Computed values

PBEsol run on Ni₂InSb [P4/mmm, no. 123] finished: heat of formation = 0.00 eV/atom
PBEsol run on TaNb₂CN₂ [P6̄m2, no. 187] finished: heat of formation = -1.02 eV/atom
SevenNet-0 (machine-learned potential) run on beta-trigermanium tetranitride, P63 starting geometry finished: heat of formation = -0.12 eV/atom; vs expt.: Ge3N4 (phase not stated): formation enthalpy = -15.7 kcal/mol, or -0.0973 eV/atom (298 K)
PW91 run on AgAl [Cmmm, no. 65] (remark: doubtful: it includes the strain energy of another functional's geometry) finished: heat of formation = 0.00 eV/atom
SevenNet-l3i5 (machine-learned potential) run on KAlZr₂O₆ [Amm2, no. 38] finished: heat of formation = -2.79 eV/atom
PET-OMat-S (machine-learned potential) run on GeSi₄C₅ [I4̄, no. 82] finished: heat of formation = -0.14 eV/atom
PBE run on LaAuO₂ [P6̄m2, no. 187] finished: heat of formation = -1.75 eV/atom
rev-vdW-DF2 run on ZrTaPtZn [P4mm, no. 99] (remark: doubtful: it includes the strain energy of another functional's geometry) finished: heat of formation = -0.34 eV/atom